Calculated properties

[r2SCAN molecular dynamics] ordered In0.5Ga0.5As, In PKA, CuAu-type ordered zincblende, As_4 first-neighbour shell, 144 atoms, T = 0 K, direction [-0.52 -0.3 1] at 24° to the closest bond, passing 1.1 Å from the As atom 2.4 Å ahead (remark: not checked against measurements): E_stored (relaxed defects, E_PKA = 17.2 eV) = 5.08 eV
[RPBE on r2SCAN geometries] initially adsorbate-free W(110) slab with Cl added at an areal density of 14.2 nm⁻², recoil ejection of Cl from the surface, outermost Cl atom with 1 Cl-W bond to the surface, recoil along the outward surface normal, 0.85 nm² cell, 0 K (remark: the same calculation in r2SCAN missed its lab check on differences between elements' cohesive energies): E_removal (neutral Cl to infinite separation, unrelaxed) = 3.79 eV
[HSE06 on r2SCAN geometries] amorphous GaZnO_x (Ga/Zn = 2/1), Ga atom (bonded to 4 O at 1.83 to 1.88 Å), defect-free quenched configuration #5 (remark: such values missed their lab check; a learned potential made the glass): ⁷¹Ga C_Q = 10.0 MHz
[PBEsol at r2SCAN's lattice] alpha-GaN, pair made of Fe incorporated on the Ga sublattice and a Be interstitial defect, q = +1, point group Cs: interatomic distance d_Be–N from the defect Be, averaged over 2 adjacent N atoms = 1.650 Å
[DFT-r2SCAN] Ni2Al3 (#164), bound S–vacancy pair, with the vacancy on the Ni site,, S coordinated by 7 Al: Bader charge on S = -1.89 e, Bader atomic volume of sulfur = 23.5 Å³
[r2SCAN+rVV10] bare TiN(100), surface Ti atom (bonded to 5 N, and to F of the adsorbate; 0.1 Å below the adsorbate-free surface's top heavy atom) beside intact adsorbed CF3, coverage 0.86 per nm²: shortest Ti–N bond length = 2.05 Å, largest bonded Ti–N distance = 2.13 Å, d(Ti–F_ads) = 2.24 Å
[DFT-HSE06] ordered Mg0.125Zn0.875Se (#216), Sb incorporated on the Mg sublattice, alloy with ordered site occupancies: minimum Sb–Se interatomic distance in charge state +3 = 2.52 Å, displacement of Sb from the lattice site in charge state +3 = 0.02 Å, minimum Sb–Se interatomic distance in charge state +2 = 2.61 Å, displacement of Sb from the lattice site in charge state +2 = 0.00 Å, minimum Sb–Se interatomic distance in charge state +1 = 2.66 Å, displacement of Sb from the lattice site in charge state +1 = 0.11 Å
[r2SCAN ΔSCF on HSE06+D3(BJ) geometries] amorphous HfO2 on monolayer WS2, W atom (bonded to 5 S at 2.37 to 2.40 Å; 2.4 Å from the defect's centre; 3.0 Å into the monolayer WS2 from the other interface) at an S vacancy (charge 0; 1.5 Å into the monolayer WS2 from the interface) in a stack (remark: atoms' shifts narrowly missed their lab check; one small model of the interface): W 4f core-level binding-energy shift relative to the mean line inside the defect-free monolayer WS2 = -0.08 eV
[RPBE on rescaled rev-vdW-DF2 geometries] substitutional scandium impurity on a host site 4.0 Å below the stepped (321) face of molybdenum (remark: the same calculation in rev-vdW-DF2 missed its lab check on pure metals): E_sub (Sc replacing Mo, solid Sc and Mo as references) = -0.02 eV
[DD-PBE0 on HSE06 geometries] wurtzite ZnO (#186), Pt incorporated on the Zn sublattice, charge -1, spin 1/2, about Cs symmetry, nucleus: Zn with 4 O at 1.98 to 1.99 Å, 2.85 Å from the atom with the most spin, mean of 2 alike: atomic spin population (Voronoi partitioning) = 0.026 electrons
[PBEsol + harmonic transition-state theory on rescaled r2SCAN geometries and vibrations] Mo3Si (#223), P(i) migration, P2 pressure of 1 bar, dilute limit assumed, compound phases excluded (remark: not checked against measurements): log10 permeability in atoms/(m·s) at 100 °C = -39.8, log10 permeability in atoms/(m·s) at 400 °C = -14.3, log10 permeability in atoms/(m·s) at 800 °C = -2.5
[DD-r2SCAN + one-dimensional multiphonon theory with HSE06 coupling] β-Ga2O3, pair made of Hf incorporated on the Ga sublattice and a vacant O site, 6 O around the Ga site (mean 2.00 Å) and 3 Ga around the O site (mean 1.87 Å), M = 1 μ_B for charge +2, 0 μ_B for charge +1, charge +2 in its metastable form (remark: one charge is never the lowest (negative U); the pair isn't bound at some charges; the host also self-traps holes; the repulsion is overstated; such values missed their lab check badly, and real capture can be far faster): direct multiphonon hole capture cross-section at room temperature, charge state +1 = 3.2e-22 cm²
[harmonic transition-state theory on rev-vdW-DF2] I-elimination step SiI2N(C(CH3)(NCH3))(CH3)(ad) → SiIN(C(CH3)(NCH3))(CH3)(ad) + I(ad) on the Co/Si termination of CoSi2(110) (remark: this method missed its lab check on barriers): log10 of the rate constant of the forward reaction in s⁻¹ at 200 °C = 9.9, log10 of the rate constant of the forward reaction in s⁻¹ at 300 °C = 10.3, log10 of the rate constant of the forward reaction in s⁻¹ at 400 °C = 10.7, log₁₀(k_−1/s⁻¹), reverse step, per site with θ = 1 for each reacting adsorbate, T = 300 °C = 9.1
[DFT-r2SCAN] 4H-SiC, pair made of S incorporated on the C sublattice and a N interstitial defect, 4H polytype, charge +1, C1 symmetry, local vibrational mode: the 2nd highest of 2 found about its light atoms (remark: may lie within the host's longitudinal optical band): mode kinetic energy fraction on the defect N = 0.26, kinetic energy fraction of the mode localized on a C neighbor at 1.43 Å from the defect N = 0.25, kinetic energy fraction of the mode localized on a Si neighbor at 1.64 Å from the defect N = 0.12, mode KE fraction on one nearby C = 0.11, vibration angle of the defect's N atom with respect to the c-axis = 40 degrees
[DFT-r2SCAN] amorphous In-Zn oxide (In:Zn = 5:1), H atom (neighbours In at 1.87 Å (which has 4 O), In at 1.99 Å (5 O); nearest O at 2.69 and 2.72 Å) at interstitial H (charge -1; as H on metal; nearest metals In at 1.9 Å, In at 2.0 Å, Zn at 2.7 Å, In at 3.2 Å and In at 3.4 Å) (remark: such values missed their lab check, which had only other elements; a learned potential made the glass; usually not the lowest form at this charge): C_Q(²H) = 0.034 MHz, electric field gradient asymmetry parameter = 0.77
[ωB97M-V/C-PCM//B3LYP-D4 with no outer waters and a literature proton hydration energy] loss of H⁺ from [TeO(C2H4NO2)(OH)4]⁻ to give [TeO2(C2H4NO2)(OH)3]²⁻ in aqueous solution, ligand, in any protonation state: glycinate (remark: the same calculation in ωB97M-V/SMD missed its lab check): −log₁₀ Ka (T = 25 °C) = 14.9